Computed values

Task: estimate the r²SCAN result for a neutral Ag antisite on the Ca site in Ca$_{2}$AgGa$_{3}$Al$_{4}$ in P$\bar{4}$m2, tetragonal (periodic cell with 30 atoms).
Answer: mean radial displacement of the defect's first coordination shell (positive outward) 0.006 Å and largest host-atom relaxation distance 0.139 Å

Q: What does r²SCAN give for Mn substituting for Nb in NbCoAl in I4mm (1 in 9) (remark: doubtful: the cells may be in different spin or electronic states, so their differences needn't come from the stated change)?
A: The N(E) within ~0.4 eV of E$_{F}$ is 0.549 states/eV per atom, the spin polarisation near the Fermi level is -0.59 % and the total spin magnetic moment of the cell is 4.174 μB.